Computed values

* Au6Ag2Mg (C2/m): DFT (r2SCAN) absorption of a small sphere in water (400 to 700 nm) 31 μm²/μm³, absorption of a small sphere in water (700 to 1350 nm) 1.5 μm²/μm³
* CsCmO3 (Pm-3m): DFT (r2SCAN) absorption of a small sphere in water (400 to 700 nm) 35 μm²/μm³, absorption of a small sphere in water (700 to 1350 nm) 12 μm²/μm³
* Al2ZnIrBa (P4/mmm): DFT (r2SCAN) absorption of a small sphere in water (400 to 700 nm) 9.5 μm²/μm³, absorption of a small sphere in water (700 to 1350 nm) 3.8 μm²/μm³
* Ca2Au3Ga4 (Cmce): DFT (r2SCAN) absorption of a small sphere in water (400 to 700 nm) 19 μm²/μm³, absorption of a small sphere in water (700 to 1350 nm) 3.3 μm²/μm³
* Sr2MgAu2Zn (Ibam): DFT (r2SCAN) absorption of a small sphere in water (400 to 700 nm) 28 μm²/μm³, absorption of a small sphere in water (700 to 1350 nm) 6.1 μm²/μm³
* CuPt3Ba2Si4 (P-4m2): DFT (r2SCAN) absorption of a small sphere in water (400 to 700 nm) 29 μm²/μm³, absorption of a small sphere in water (700 to 1350 nm) 6.2 μm²/μm³
* VPdB (Cmcm): DFT (r2SCAN) absorption of a small sphere in water (400 to 700 nm) 13 μm²/μm³, absorption of a small sphere in water (700 to 1350 nm) 3.8 μm²/μm³
* SnAg3Sr (Cm): DFT (r2SCAN) absorption of a small sphere in water (400 to 700 nm) 20 μm²/μm³, absorption of a small sphere in water (700 to 1350 nm) 5.2 μm²/μm³
* MgMn2AuN (P4/mmm): DFT (r2SCAN) absorption of a small sphere in water (400 to 700 nm) 21 μm²/μm³, absorption of a small sphere in water (700 to 1350 nm) 9.7 μm²/μm³
* PtNb5Ti6 (Immm): DFT (r2SCAN) absorption of a small sphere in water (400 to 700 nm) 14 μm²/μm³, absorption of a small sphere in water (700 to 1350 nm) 4.1 μm²/μm³
* ZrCuTlTe2S (Cmcm): r²SCAN+rVV10 absorption of a small sphere in water (400 to 700 nm) 10 μm²/μm³, absorption of a small sphere in water (700 to 1350 nm) 2.7 μm²/μm³
* Pt3TiCa2Ge4 (P-4m2): DFT (r2SCAN) absorption of a small sphere in water (400 to 700 nm) 22 μm²/μm³, absorption of a small sphere in water (700 to 1350 nm) 5.9 μm²/μm³
* SnAu3Mg2 (P4/mmm): DFT (r2SCAN) absorption of a small sphere in water (400 to 700 nm) 9.8 μm²/μm³, absorption of a small sphere in water (700 to 1350 nm) 2.1 μm²/μm³
* ZnTi2B2 (Cmmm): DFT (r2SCAN) absorption of a small sphere in water (400 to 700 nm) 13 μm²/μm³, absorption of a small sphere in water (700 to 1350 nm) 5.5 μm²/μm³
* Sc4NS (C2/m): DFT (r2SCAN) absorption of a small sphere in water (400 to 700 nm) 26 μm²/μm³, absorption of a small sphere in water (700 to 1350 nm) 6.9 μm²/μm³
* Ga2PtZr (Cmcm): DFT (r2SCAN) absorption of a small sphere in water (400 to 700 nm) 12 μm²/μm³, absorption of a small sphere in water (700 to 1350 nm) 3.9 μm²/μm³
* Ga4Ru5Ti (P4/mmm): DFT (r2SCAN) absorption of a small sphere in water (400 to 700 nm) 11 μm²/μm³, absorption of a small sphere in water (700 to 1350 nm) 10 μm²/μm³
* NbTi2S6 (C2/m): r²SCAN+rVV10 absorption of a small sphere in water (400 to 700 nm) 18 μm²/μm³, absorption of a small sphere in water (700 to 1350 nm) 4.9 μm²/μm³
* Pd15Ga4Bi (P4/mmm): DFT (r2SCAN) absorption of a small sphere in water (400 to 700 nm) 12 μm²/μm³, absorption of a small sphere in water (700 to 1350 nm) 3.4 μm²/μm³
* Pt4ZrMg3 (Pmma): DFT (r2SCAN) absorption of a small sphere in water (400 to 700 nm) 16 μm²/μm³, absorption of a small sphere in water (700 to 1350 nm) 4.4 μm²/μm³
* ZnRhSc (P-62m): DFT (r2SCAN) absorption of a small sphere in water (400 to 700 nm) 15 μm²/μm³, absorption of a small sphere in water (700 to 1350 nm) 5.3 μm²/μm³
* La5Zr3N8 (R-3m): DFT (r2SCAN) absorption of a small sphere in water (400 to 700 nm) 10 μm²/μm³, absorption of a small sphere in water (700 to 1350 nm) 27 μm²/μm³
* AlZn6Ag (P4/mmm): DFT (r2SCAN) absorption of a small sphere in water (400 to 700 nm) 8.1 μm²/μm³, absorption of a small sphere in water (700 to 1350 nm) 0.95 μm²/μm³
* Al3Zr4C6 (P63/mmc): DFT (r2SCAN) absorption of a small sphere in water (400 to 700 nm) 12 μm²/μm³, absorption of a small sphere in water (700 to 1350 nm) 7.5 μm²/μm³
* Zr6BAs2 (P-62m): DFT (r2SCAN) absorption of a small sphere in water (400 to 700 nm) 15 μm²/μm³, absorption of a small sphere in water (700 to 1350 nm) 3.4 μm²/μm³
* AlCuCoTa (F-43m): DFT (r2SCAN) absorption of a small sphere in water (400 to 700 nm) 12 μm²/μm³, absorption of a small sphere in water (700 to 1350 nm) 3.3 μm²/μm³
* Zr2Au (C2/m): DFT (r2SCAN) absorption of a small sphere in water (400 to 700 nm) 14 μm²/μm³, absorption of a small sphere in water (700 to 1350 nm) 4.5 μm²/μm³
* Ga2Cu5Ti (P4/mmm): DFT (r2SCAN) absorption of a small sphere in water (400 to 700 nm) 11 μm²/μm³, absorption of a small sphere in water (700 to 1350 nm) 5.7 μm²/μm³
* Sn2Mg (Fddd): DFT (r2SCAN) absorption of a small sphere in water (400 to 700 nm) 5.3 μm²/μm³, absorption of a small sphere in water (700 to 1350 nm) 1.8 μm²/μm³
* Zn15AgPd4 (P4/mmm): DFT (r2SCAN) absorption of a small sphere in water (400 to 700 nm) 21 μm²/μm³, absorption of a small sphere in water (700 to 1350 nm) 2.2 μm²/μm³
* Ga2Pd3La (P6/mmm): DFT (r2SCAN) absorption of a small sphere in water (400 to 700 nm) 22 μm²/μm³, absorption of a small sphere in water (700 to 1350 nm) 5.3 μm²/μm³
* Zn2Ca (P6/mmm): DFT (r2SCAN) absorption of a small sphere in water (400 to 700 nm) 34 μm²/μm³, absorption of a small sphere in water (700 to 1350 nm) 3.2 μm²/μm³